crystal, system, method, remark, result
gas-phase reaction BH2(NH2) → BH + NH3, -, r2SCAN-D4//PBE0-D3(BJ), not checked against measurements; the saddle lies below the separated products; the program warned about an electronic state, "ΔH^‡(298 K), single step 446.2 kJ/mol"
gas-phase protolysis Rh(acac)(cod) + N2H4 → Rh(NH2NH)(cod) + Hacac, "Hacac: acetylacetone (enol), acac: acetylacetonate, cod: 1,5-cyclooctadiene", r2SCAN-D4//ωB97X-D3(BJ), the same calculation in ωB97M-V missed its lab check on activation energies; the saddle lies below the separated products, activation enthalpy at 298 K relative to the separated reactants on the singlet surface 52.5 kJ/mol
gas-phase reaction InH2(vinyl) → InH3 + C2H2, -, PBE0-D3(BJ), not checked against measurements, "ΔH^‡(298 K), single step 211.7 kJ/mol; one-step entropy change on activation at 298 K and 1 bar -7 J/(mol K)"
gas-phase reaction TeBr2 + NH3 → TeBr(NH2) + HBr, -, CCSD(T)//PBE0-D3(BJ), not checked against measurements; the barrier from the reactants' complex may be much higher, "ΔH‡ (298 K), one step, relative to separated reactants 112.9 kJ/mol"
gas-phase reaction Ir(EtCp)(cod) + HF → IrF(cod) + EtCpH, "cod: 1,5-cyclooctadiene", CCSD(T)//PBE0-D3(BJ), not checked against measurements; the saddle lies below the separated products; the barrier from the reactants' complex may be much higher, "ΔH‡ (298 K), one step, relative to separated reactants 114.0 kJ/mol"
gas-phase reaction POCl3 + H2O → POCl2(OH) + HCl, -, ωB97M-V//PBE0-D3(BJ), not checked against measurements; the barrier from the reactants' complex may be much higher, "ΔH‡ (298 K), one step, relative to separated reactants 151.3 kJ/mol; Gibbs free energy of activation at 298 K and 1 bar (one step, relative to separated reactants) 195 kJ/mol; Gibbs free energy of activation at 500 K and 1 bar (one step, relative to separated reactants) 225 kJ/mol; Gibbs free energy of activation at 700 K and 1 bar (one step, relative to separated reactants) 254 kJ/mol"
gas-phase reaction CH2ICHO → CH2CO + HI, -, r2SCAN+rVV10//ωB97M-V, the same calculation in ωB97M-V missed its lab check on main-group barriers, ΔH‡_298 (single step) 166.9 kJ/mol
the gas-phase reaction HfCpCl3 + SiH(NH2)3 → HfHCl3 + Si(NH2)3(cyclo[CHCHCHCHCH]), second reactant: a molecular model of a hydride on nitride; surface modeled: silicon nitride, PW6B95-D3(BJ)//ωB97X-D3(BJ), "not checked against measurements; the saddle lies below the separated products; another of the model's groups binds in the highest saddle, which may lie too low", activation enthalpy at 298 K relative to the separated reactants on the singlet surface 121.1 kJ/mol
gas-phase ligand-exchange reaction In(CH₃)₃ + SiH(CH₃)₃ → InH(CH₃)₂ + Si(CH₃)₄, -, PW6B95-D3(BJ)//ωB97X-D3(BJ), not checked against measurements, activation enthalpy at 298 K relative to the separated reactants on the singlet surface 125.9 kJ/mol
bimolecular oxidative-addition reaction between PtCl₂(CO)₂(g) and H₂(g) producing PtH₂Cl₂(CO)₂(g), -, PBE0-D3(BJ)//ωB97X-D3(BJ), the same calculation in ωB97M-V missed its lab check on activation energies, activation enthalpy at 298 K relative to the separated reactants on the singlet surface 133.1 kJ/mol
gas-phase oxidative addition CoCp(CO) + H2O → CoHCp(OH)(CO), -, ωB97M-V//ωB97X-D3(BJ), this method missed its lab check on activation energies, enthalpic barrier at 298 K from infinitely separated reactants along the triplet reaction path 142.2 kJ/mol
gas-phase reaction Sn(tBu)(NMe2)3 + NH3 → Sn(NH2)(NMe2)3 + isobutane, -, ωB97M(2)//PBE0-D3(BJ), not checked against measurements; the barrier from the reactants' complex may be much higher, "ΔH‡ (298 K), one step, relative to separated reactants 194.1 kJ/mol"
the gas-phase reaction MoH2Cp2 + Si(OH)2(OSiH3)2 → MoH(OSi(OH)(OSiH3)2)Cp2 + H2, second reactant: a molecular model of a geminal silanol; surface modeled: silica, ωB97M-V//ωB97X-D3(BJ), not checked against measurements, activation enthalpy at 298 K relative to the separated reactants on the singlet surface 148.4 kJ/mol
gas-phase reaction Ti(NMe2)4 + NH3 → Ti(NH2)(NMe2)3 + HNMe2, -, ωB97M-V//PBE0-D3(BJ), not checked against measurements; the barrier from the reactants' complex may be much higher, "ΔH‡ (298 K), one step, relative to separated reactants 55.0 kJ/mol; Gibbs free energy of activation at 298 K and 1 bar (one step, relative to separated reactants) 102 kJ/mol; Gibbs free energy of activation at 500 K and 1 bar (one step, relative to separated reactants) 133 kJ/mol; Gibbs free energy of activation at 700 K and 1 bar (one step, relative to separated reactants) 162 kJ/mol"
gas-phase conversion of SiH₂Cl₂ to SiHCl₂NHC(CH₃)₃ via protonolysis by (CH₃)₃CNH₂ with release of H₂, -, PBE0-D3(BJ)//ωB97X-D3(BJ), the same calculation in ωB97M-V missed its lab check on activation energies, activation enthalpy at 298 K relative to the separated reactants on the singlet surface 113.8 kJ/mol
gas-phase reaction BCl2(O2CH) → BHCl2 + CO2, -, ωB97M(2)//PBE0-D3(BJ), not checked against measurements, "ΔH^‡(298 K), single step 166.2 kJ/mol"